compound	case	theory	remark	result
originally bare m-HfO<sub>2</sub>(-111) slab with 3.1 S atoms/nm² substituted on O sites	1.31 nm^2 surface supercell	r2SCAN+rVV10	from a provisional projection	mean ICOHP of the intact Hf–O back bonds before modification, for surface Hf bonded to 1 S of the added atoms -4.73 eV; mean ICOHP of the intact Hf–O back bonds after modification, for surface Hf bonded to 1 added S -4.82 eV
hydroxylated anatase TiO<sub>2</sub>(001) with 4.7 terminal OH/nm² after adsorption of 0.8 HF/nm²	1.28 nm^2 surface supercell	r2SCAN+rVV10	a rebuilt layer, which a real surface needn't reach; from a provisional projection	mean ICOHP of the intact Ti–O back bonds before modification, for surface Ti bonded to 1 F of the added atoms -4.07 eV; mean ICOHP of the intact Ti–O back bonds after modification, for surface Ti bonded to 1 added F -3.97 eV
initially clean amorphous InGaZnO<sub>4</sub> after adsorption of 7.7 HCl/nm²	1.16 nm^2 surface supercell	r2SCAN+rVV10	a rebuilt layer, which a real surface needn't reach; from a provisional projection; one patch of a glass that a learned potential made	mean ICOHP of the intact Zn–O back bonds before modification, for surface Zn bonded to 1 Cl of the added atoms -2.04 eV; mean ICOHP of the intact Zn–O back bonds after modification, for surface Zn bonded to 1 added Cl -1.84 eV
rearranged model of OH-containing a-SiO<sub>2</sub> with HF adsorbed at an areal density of 4.1 nm⁻²	1.45 nm^2 surface supercell	r2SCAN+rVV10	a rebuilt layer, which a real surface needn't reach; from a provisional projection; one patch of a glass that a learned potential made	mean pre-modification ICOHP of the unbroken back bonds to O for a lifted surface Si atom that binds 1 added F -9.05 eV; ICOHP on the modified surface averaged over the intact backbonds to O neighbors of a raised surface Si bearing 1 added F -9.19 eV
initially clean m-ZrO<sub>2</sub>(-111) with an adsorbed HF density of 5.3 × 10¹⁴ cm⁻²	1.33 nm^2 surface supercell	r2SCAN+rVV10	a rebuilt layer, which a real surface needn't reach; from a provisional projection	mean ICOHP of the intact Zr–O back bonds before modification, for surface Zr bonded to 1 F of the added atoms -4.07 eV; mean ICOHP of the intact Zr–O back bonds after modification, for surface Zr bonded to 1 added F -4.16 eV
MgO(100), initially unterminated, after 0.7 O/nm² were exchanged for 2 Br each	1.41 nm^2 surface supercell	r2SCAN+rVV10	from a provisional projection	mean ICOHP of the intact Mg–O back bonds before modification, for surface Mg bonded to 1 Br of the added atoms -1.36 eV; mean ICOHP of the intact Mg–O back bonds after modification, for surface Mg bonded to 1 added Br -1.37 eV
α-Al<sub>2</sub>O<sub>3</sub>(0001) following HCl adsorption on the bare surface to θ = 0.7 nm⁻²	1.37 nm^2 surface supercell	r2SCAN+rVV10	from a provisional projection	mean ICOHP of the intact Al–O back bonds before modification, for surface Al bonded to 1 Cl of the added atoms -6.94 eV; mean ICOHP of the intact Al–O back bonds after modification, for surface Al bonded to 1 added Cl -5.66 eV
surface obtained by adsorbing 6.8 HBr per nm² on the bare (111) face of bixbyite-structured In<sub>2</sub>O<sub>3</sub>	1.78 nm^2 surface supercell	r2SCAN+rVV10	a rebuilt layer, which a real surface needn't reach; from a provisional projection	mean ICOHP of the intact In–O back bonds before modification, for surface In bonded to 1 Br of the added atoms -3.83 eV; mean ICOHP of the intact In–O back bonds after modification, for surface In bonded to 1 added Br -3.47 eV
a rearranged form of hydroxylated hexagonal La2O3(0001), with OH, after replacing 0.8 OH per nm² by Cl	1.20 nm² cell	r2SCAN+rVV10	from a provisional projection	mean ICOHP of the intact La–O back bonds before modification, for surface La bonded to 1 Cl of the added atoms -3.16 eV; mean ICOHP of the intact La–O back bonds after modification, for surface La bonded to 1 added Cl -3.27 eV
initially bare rutile SnO2(110), after replacing 2.3 O per nm² by 2 Cl each	1.29 nm² cell	r2SCAN+rVV10	from a provisional projection; sensitive to the slab's thickness	mean ICOHP of the intact Sn–O back bonds before modification, for surface Sn bonded to 1 Cl of the added atoms -4.54 eV; mean ICOHP of the intact Sn–O back bonds after modification, for surface Sn bonded to 1 added Cl -4.60 eV
surface obtained from the bare (111) face of bixbyite-structured Y<sub>2</sub>O<sub>3</sub> by exchanging 4.6 O per nm² for 2 Cl apiece	1.94 nm^2 surface supercell	r2SCAN+rVV10	a rebuilt layer, which a real surface needn't reach; from a provisional projection	mean ICOHP of the intact Y–O back bonds before modification, for surface Y bonded to 3 Cl of the added atoms -3.71 eV; mean ICOHP of the intact Y–O back bonds after modification, for surface Y bonded to 3 added Cl -3.81 eV
initially clean w-ZnO(10-10) with 17.9 × 10¹⁴ adsorbed H atoms/cm²	1.34 nm^2 surface supercell	r2SCAN+rVV10	a rebuilt layer, which a real surface needn't reach; from a provisional projection	mean ICOHP of the intact Zn–O back bonds before modification, for surface Zn bonded to 1 H of the added atoms -2.20 eV; mean ICOHP of the intact Zn–O back bonds after modification, for surface Zn bonded to 1 added H -1.97 eV
a rearranged form of bare β-Ga2O3(010), after adsorbing 0.7 HCl per nm²	1.37 nm² cell	r2SCAN+rVV10	a rebuilt layer, which a real surface needn't reach; from a provisional projection	mean ICOHP of the intact Ga–O back bonds before modification, for surface Ga bonded to 1 Cl of the added atoms -5.03 eV; mean ICOHP of the intact Ga–O back bonds after modification, for surface Ga bonded to 1 added Cl -5.05 eV